V_O near the a-Al2O3/a-SiO2 interface, a-Al2O3 side, 5.4 Å from interface 2, site with 2 Al nearest neighbors; HSE06 (remark: one site in one model; a metastable level; the glass itself may hold the carrier; a nearby site is lower; a lower state of another sort isn't counted; includes a wider rearrangement of the stack; not converged with the cell's size; a lower structure may be missing; this method missed its lab check; includes rebonding); optical (vertical) transition level ε_opt(+1→+2) with respect to the valence band maximum of amorphous Al2O3 1.66 eV; relaxation energy after the vertical transition from charge +1 to +2 3.34 eV; mass-weighted displacement ΔQ between charge states +2 and +1 29.1 amu^½ Å